Calculated properties

LDA gives Y,Si-codoped polar orthorhombic (Pca2_1) ZrO2 with Y on 12.5% and Si on 6.25% of the cation sites and compensating vacancies on 3.12% of the O sites (0 GPa, Zr26Y4Si2O62 quasirandom supercell, single configuration) (remark: not checked against measurements; the polar phase is strongly distorted) a K_VRH of 196 GPa and a GH of 79 GPa.

r2SCAN predicts that chlorine at the oxygen position (Cl_O) in cubic yttrium sesquioxide [Ia-3, No. 206] (total spin moment of 0 μB in the +1 charge state and 1 μB in the 0 charge state) (remark: the host also self-traps holes; such energies were too low in their lab check) has an Eem^vert (h⁺ capture, initial q = 0) of 2.85 eV.

HSE06 predicts that hafnium at the aluminum position complexed with an aluminum vacancy (Hf_Al–V_Al) in sapphire (aluminum(III) oxide) (charge +1, spin 3/2, about C1 symmetry, nucleus: O with 4 Al at 1.85 to 2.09 Å, 2.31 Å from the atom with the most spin) (remark: the ground state is unsure) has a ¹⁷O principal hyperfine coupling constant (smallest in magnitude) of -2.92 MHz, an intermediate-magnitude principal value of the ¹⁷O hyperfine tensor of -3.00 MHz, an oxygen-17 hyperfine interaction tensor eigenvalue farthest from zero of -26.4 MHz and a core-polarisation term of the isotropic ¹⁷O HFCC of 6.36 MHz.

HISS predicts that a near-interface V_Si in the HfO2/SiO2/Si(001) gate stack (3.0 Å deep in Si, interface 1, top SiO2/Si(001) interface) (remark: one site in one model; a nearby site is lower; a lower state of another sort isn't counted; the same calculation in HSE06 missed its lab check) has a (+1/0) charge transition level above the Si VBM of 0.42 eV and a (0/-1) charge transition level above the Si VBM of 0.74 eV.